formula  space group  functional  result
rhombohedral Sc₃ZrAl₈  No. 160  DFT (r2SCAN)  imaginary part of the interband dielectric function at 0.5 eV 40; imaginary part of the interband dielectric function at 0.75 eV 28; imaginary part of the interband dielectric function at 1 eV 28; imaginary part of the interband dielectric function at 1.25 eV 31; imaginary part of the interband dielectric function at 1.5 eV 38; imaginary part of the interband dielectric function at 2 eV 36
orthorhombic Ba₂AlGe₃  No. 25  DFT (r2SCAN)  imaginary part of the interband dielectric function at 0.5 eV 42; imaginary part of the interband dielectric function at 0.75 eV 35; imaginary part of the interband dielectric function at 1 eV 15; imaginary part of the interband dielectric function at 1.25 eV 13; imaginary part of the interband dielectric function at 1.5 eV 8.4; imaginary part of the interband dielectric function at 2 eV 10
hexagonal SrNiAs  No. 187  DFT (r2SCAN)  imaginary part of the interband dielectric function at 3 eV 4.4; imaginary part of the interband dielectric function at 5 eV 4.6
monoclinic ZrZnIn  No. 12  DFT (r2SCAN)  imaginary part of the interband dielectric function at 3 eV 13; imaginary part of the interband dielectric function at 5 eV 13
orthorhombic Mn₂Fe₃Ga₃  No. 47  DFT (r2SCAN)  imaginary part of the interband dielectric function at 0.5 eV 62; imaginary part of the interband dielectric function at 0.75 eV 47; imaginary part of the interband dielectric function at 1 eV 33; imaginary part of the interband dielectric function at 1.25 eV 25; imaginary part of the interband dielectric function at 1.5 eV 22; imaginary part of the interband dielectric function at 2 eV 19
orthorhombic Y₅In₂O₂  No. 74  DFT (r2SCAN)  imaginary part of the interband dielectric function at 3 eV 10; imaginary part of the interband dielectric function at 5 eV 5.5
tetragonal MgPt₅Ag₂  No. 139  DFT (r2SCAN)  imaginary part of the interband dielectric function at 3 eV 12; imaginary part of the interband dielectric function at 5 eV 4.7
orthorhombic Ba₂RhIn  No. 38  DFT (r2SCAN)  imaginary part of the interband dielectric function at 0.5 eV 39; imaginary part of the interband dielectric function at 0.75 eV 30; imaginary part of the interband dielectric function at 1 eV 27; imaginary part of the interband dielectric function at 1.25 eV 20; imaginary part of the interband dielectric function at 1.5 eV 14; imaginary part of the interband dielectric function at 2 eV 14
tetragonal Mg₅Pt₃  No. 140  DFT (r2SCAN)  imaginary part of the interband dielectric function at 3 eV 9.8; imaginary part of the interband dielectric function at 5 eV 4.5
tetragonal ScCuAl₅  No. 123  DFT (r2SCAN)  imaginary part of the interband dielectric function at 3 eV 23; imaginary part of the interband dielectric function at 5 eV 7.3
LiPdIn2  Fm-3m  DFT (r2SCAN)  imaginary part of the interband dielectric function at 3 eV 9.3; imaginary part of the interband dielectric function at 5 eV 5.5
tetragonal Mg₂Ir₅SiB₂  No. 127  DFT (r2SCAN)  imaginary part of the interband dielectric function at 0.5 eV 37; imaginary part of the interband dielectric function at 0.75 eV 36; imaginary part of the interband dielectric function at 1 eV 17; imaginary part of the interband dielectric function at 1.25 eV 13; imaginary part of the interband dielectric function at 1.5 eV 13; imaginary part of the interband dielectric function at 2 eV 13
CaRh6SiSb3  P-6m2  DFT (r2SCAN)  imaginary part of the interband dielectric function at 3 eV 14; imaginary part of the interband dielectric function at 5 eV 7.8
orthorhombic ScZr₄  No. 74  DFT (r2SCAN)  imaginary part of the interband dielectric function at 3 eV 16; imaginary part of the interband dielectric function at 5 eV 7.4
Ca3AgGa  Cmcm  DFT (r2SCAN)  imaginary part of the interband dielectric function at 0.5 eV 78; imaginary part of the interband dielectric function at 0.75 eV 37; imaginary part of the interband dielectric function at 1 eV 24; imaginary part of the interband dielectric function at 1.25 eV 19; imaginary part of the interband dielectric function at 1.5 eV 13; imaginary part of the interband dielectric function at 2 eV 6.0
cubic ZrVCo₄  No. 216  DFT (r2SCAN)  imaginary part of the interband dielectric function at 0.5 eV 89; imaginary part of the interband dielectric function at 0.75 eV 75; imaginary part of the interband dielectric function at 1 eV 60; imaginary part of the interband dielectric function at 1.25 eV 52; imaginary part of the interband dielectric function at 1.5 eV 33; imaginary part of the interband dielectric function at 2 eV 24
monoclinic Ca₂Rh₂Sn  No. 15  DFT (r2SCAN)  imaginary part of the interband dielectric function at 3 eV 9.6; imaginary part of the interband dielectric function at 5 eV 4.3
monoclinic Ni₃P₂  No. 12  DFT (r2SCAN)  imaginary part of the interband dielectric function at 0.5 eV 44; imaginary part of the interband dielectric function at 0.75 eV 39; imaginary part of the interband dielectric function at 1 eV 34; imaginary part of the interband dielectric function at 1.25 eV 30; imaginary part of the interband dielectric function at 1.5 eV 21; imaginary part of the interband dielectric function at 2 eV 14
hexagonal YPd₄Ga₆  No. 187  DFT (r2SCAN)  imaginary part of the interband dielectric function at 0.5 eV 94; imaginary part of the interband dielectric function at 0.75 eV 77; imaginary part of the interband dielectric function at 1 eV 42; imaginary part of the interband dielectric function at 1.25 eV 38; imaginary part of the interband dielectric function at 1.5 eV 26; imaginary part of the interband dielectric function at 2 eV 17
tetragonal In₂GaBi  No. 123  r2SCAN+rVV10  imaginary part of the interband dielectric function at 0.5 eV 123; imaginary part of the interband dielectric function at 0.75 eV 85; imaginary part of the interband dielectric function at 1 eV 51; imaginary part of the interband dielectric function at 1.25 eV 52; imaginary part of the interband dielectric function at 1.5 eV 39; imaginary part of the interband dielectric function at 2 eV 22
cubic K₃Mn₄F₁₂  No. 229  r2SCAN+U  imaginary part of the interband dielectric function at 3 eV 0.00; imaginary part of the interband dielectric function at 5 eV 0.00
Nb5Pd4P4  I4/m  DFT (r2SCAN)  imaginary part of the interband dielectric function at 0.5 eV 52; imaginary part of the interband dielectric function at 0.75 eV 50; imaginary part of the interband dielectric function at 1 eV 38; imaginary part of the interband dielectric function at 1.25 eV 36; imaginary part of the interband dielectric function at 1.5 eV 31; imaginary part of the interband dielectric function at 2 eV 20
tetragonal LaRh₂Cu₄  No. 139  DFT (r2SCAN)  imaginary part of the interband dielectric function at 0.5 eV 78; imaginary part of the interband dielectric function at 0.75 eV 66; imaginary part of the interband dielectric function at 1 eV 51; imaginary part of the interband dielectric function at 1.25 eV 36; imaginary part of the interband dielectric function at 1.5 eV 26; imaginary part of the interband dielectric function at 2 eV 19
tetragonal Pd₂CuGa  No. 139  DFT (r2SCAN)  imaginary part of the interband dielectric function at 3 eV 8.8; imaginary part of the interband dielectric function at 5 eV 5.5